Calculated properties

crystal, system, theory, remark, result
bare Si(001) slab with the (2×1) reconstruction, "band of the antisymmetric B-H stretch of BH2 bonded to Si (one mode per cell) at the reacting site after the step BH3(g) → BH2* + H* (at the two atoms of one dimer (bare Si and bare Si)), lateral cell size 2.4 nm²", r2SCAN+rVV10, the product may have lower forms, wave number (harmonic) 2656 cm⁻¹; 0→1 transition wavenumber (Morse oscillator estimate) 2556 cm⁻¹; harmonic frequency of the deuterated isotopologue (D replacing H) 1988 cm⁻¹
α-cristobalite SiO2(101) with 4.9 single silanols per nm², "band of the antisymmetric deformation of SiH3 bonded to O (2 modes per cell) at the reacting site before the step O-SiH3* + H2O → O-SiH2(OH)* + H2 (earlier: SiH3(NiPr2) binds at O-H and loses NiPr2 as HNiPr2), 1.6 nm² cell", GGA-PBEsol, such values missed their lab check in r2SCAN+rVV10, intensity-weighted mean harmonic frequency 911 cm⁻¹
β-Si3N4(0001) surface terminated with 6.0 NH2 and 6.0 NH per nm², "band of the antisymmetric C-H stretch of CH3 bonded to N (the higher in wavenumber of 2 such; 3 modes per cell) at the reacting site after the step N-H* + SiMe2(NMe2)2 → N-SiMe(NMe2)2* + CH4, lateral cell size 1.5 nm²", GGA-PBEsol, such values missed their lab check in r2SCAN+rVV10; the product may have lower forms, intensity-weighted mean harmonic frequency 3018 cm⁻¹